Simulation summary

Formula  Space group  Method  Result
Sc$_3$IrZn$_3$Ge$_2$  P$\bar{6}$2m, hexagonal  r2SCAN  scandium 3d density of states at the Fermi energy per eV per scandium atom 0.66; iridium 5d density of states at the Fermi energy per eV per iridium atom 0.39; zinc 3d density of states at the Fermi energy per eV per zinc atom 0.017; germanium 4s density of states at the Fermi energy per eV per germanium atom 0.008; germanium 4p density of states at the Fermi energy per eV per germanium atom 0.26
CaAuSn$_2$  Cmcm, orthorhombic  r2SCAN  average volume of calcium atoms by Bader partitioning 15.0 Å^3; average volume of gold atoms by Bader partitioning 27.7 Å^3; average volume of tin atoms by Bader partitioning 28.2 Å^3